| Crystal | Symmetry | Theory | Remark | Mixing energy relative to PtCd₂ and CuCd₂ in the Fm3̄m structure [meV/atom] |
|---|---|---|---|---|
| CuPtCd4 | P4/mmm | r2SCAN meta-GGA | doubtful | 6.539 |